Sn3ZnS4 (space group R-3m, No. 166) by LDA (remark: doubtful: it includes the strain energy of another functional's geometry) → heat of formation -0.50 eV per atom
ordered Sn0.375Ge0.625Se0.25Te0.75 (space group Cm, No. 8) by GGA-PBEsol → heat of formation -0.19 eV per atom
Ti2NbMoSi4 (space group Pmmm, No. 47) by MACE-MPA-0 (machine-learned potential) → heat of formation -0.41 eV per atom
ordered Mg0.375Hg0.125Zn0.5Se (space group P3m1, No. 156) by GGA-PBEsol → heat of formation -0.79 eV per atom
KCuBi2O2S2 (space group P-4m2, No. 115) by LDA → heat of formation -0.78 eV per atom
W2Ta3C5 (space group R-3m, No. 166) by GGA-PBEsol → heat of formation -0.32 eV per atom
Na2PdCl6 (space group R-3) by PET-MAD-S 1.6+D3(BJ) (machine-learned potential) → heat of formation -1.31 eV per atom
Pd3Co2AgIn2 (space group R3m, No. 160) by optPBE-vdW (remark: doubtful: it includes the strain energy of another functional's geometry) → heat of formation -0.01 eV per atom